Within HSE06, neutral scandium on the tin site in intermetallic Mg₂ScSn (P4/mmm, tetragonal) (calculated in a cell of 32 atoms) is found to have a density of states within about 0.4 eV of the Fermi level of 0.383 states/eV per atom.
Within GGA-PBEsol, fluorine incorporated on the oxygen sublattice (2-fold site) in Ga₂CaAs₂O₇ (R32, rhombohedral) (1-in-21 replacement) is found to have a substitution energy of 1.11 eV.
Within HSEsol, the (11-20) surface of Y3Sc2 (R-3m) (5.1 Å film) is found to have a work function of 3.16 eV.
intermetallic VNi₂Al₃(110) surface (P4/mmm, tetragonal) (thickness t = 5.9 Å) was studied in r²SCAN (remark: doubtful), where its calculated band gap equals 0.00 eV.
Within r²SCAN, intermetallic Ti₄Ir₃(010) surface (P1̄, triclinic) (thickness t = 11.5 Å) is found to have a work function of 4.07 eV.
Y₂GaTe (yttrium gallium telluride) (R3̄m, rhombohedral) was studied in HSE06, where its density of states within about 0.4 eV of the Fermi level equals 0.339 states/eV per atom.
Within HSE06, intermetallic Sc₄Ru₃Fe(100) surface (I4/mmm, tetragonal) (thickness t = 6.7 Å) (remark: doubtful: it includes the strain energy of another functional's geometry) is found to have a surface energy of 1.98 J/m².
Within r²SCAN, neutral lithium in an interstitial position in Al₄N₂PAs (P3m1, trigonal) (calculated in a cell of 32 atoms) is found to have a largest shift of a host atom of 0.322 Å.
Within PET-OMat-S (machine-learned potential), intermetallic NiCu₈Ga₆ (R3̄, rhombohedral) is found to have a volume of 14.1 Å³ per atom.
Within r²SCAN, intermetallic NbAu₈ (I4/mmm, tetragonal) is found to have a calculated band gap of 0.00 eV.
Within HSE06, intermetallic YSc₂Ir₃(110) surface (P4/mmm, tetragonal) (thickness t = 6.8 Å) is found to have a work function of 4.08 eV.
intermetallic NbRu₃Ni₂Al₄ (Amm2, orthorhombic) was studied in GGA-PBEsol, where its bulk modulus equals 207 GPa.